Q: What does r2SCAN give for CdBe2STe2 (C222, #21)?
A: The CBM effective mass is 0.28 m_e.